DFT results

GFN1-xTB (tight binding) predicts that Ga$_{2}$AlAs$_{3}$ (Imm2) (+0.8% [010] uniaxial strain) has a strain energy of 0.362 meV per atom and a longitudinal stress in uniaxial tension (+) or compression (−) of 0.611 GPa.

PET-OMat-S (machine-learned potential) gives ZrMoMn2Ru4 (R-3m) (+0.75% biaxial strain in the (0001) plane) a strain energy of 1.932 meV per atom and a ⟨σ$_{∥}$⟩ (tension positive) of 2.724 GPa.

SevenNet-l3i5+D3(BJ) (machine-learned potential) predicts that tausonite (SrTiO$_{3}$) (+1% (001) biaxial strain, out-of-plane dimension fixed) has a strain energy of 3.052 meV per atom and a ⟨σ$_{∥}$⟩ (tension positive) of 3.959 GPa.

PET-OMat-S (machine-learned potential) gives Mn3Cu3ZnAl5 (P4mm) (+1.6% uniaxial strain along [100]) a strain energy of 1.355 meV per atom and a longitudinal stress in uniaxial tension (+) or compression (−) of 2.004 GPa.

LDA predicts that K3As (Fm-3m) (+2% biaxial strain in the (110) plane) has a strain energy of 3.001 meV per atom and a ⟨σ$_{∥}$⟩ (tension positive) of 0.765 GPa.

GFN1-xTB (tight binding) predicts that zinc-blende AlAs (F-43m) (+1.6% biaxial strain in the (110) plane) has a strain energy of 4.024 meV per atom and a ⟨σ$_{∥}$⟩ (tension positive) of 1.864 GPa.

LDA predicts that Al$_{2}$Cu (P$\bar{3}$m1) ((0001) biaxial strain, ε = +1%) (remark: doubtful) has a strain energy of 1.701 meV per atom.

PBEsol gives In$_{4}$Al$_{2}$P$_{3}$Sb$_{3}$ (P3m1) (+1.5% [0001] uniaxial strain) a strain energy of 1.788 meV per atom and a longitudinal stress in uniaxial tension (+) or compression (−) of 1.378 GPa.

GFN1-xTB (tight binding) gives In$_{2}$Ga$_{3}$AlP$_{6}$ (Cm) (+1.5% [010] uniaxial strain) a strain energy of 1.533 meV per atom and a longitudinal stress in uniaxial tension (+) or compression (−) of 1.399 GPa.

rigid-ion Morse (force field) gives Mg$_{3}$Mn$_{4}$O$_{7}$ (Immm) ((100) biaxial strain, ε = -3.6%) a strain energy of 25.42 meV per atom and a ⟨σ$_{∥}$⟩ (tension positive) of -11.43 GPa.

SevenNet-0+D3(BJ) (machine-learned potential) gives LiBaGaF$_{6}$ (P$\bar{3}$1c) (uniaxial ε_[0001] = +1%, ε$_{⊥}$ = 0) a strain energy of 0.371 meV per atom and a longitudinal stress in uniaxial tension (+) or compression (−) of 0.790 GPa.

PBE+D3(BJ) gives Ga4TeSe2S (P3m1) (-2.4% biaxial strain in the (0001) plane) a strain energy of 10.06 meV per atom and a ⟨σ$_{∥}$⟩ (tension positive) of -2.804 GPa.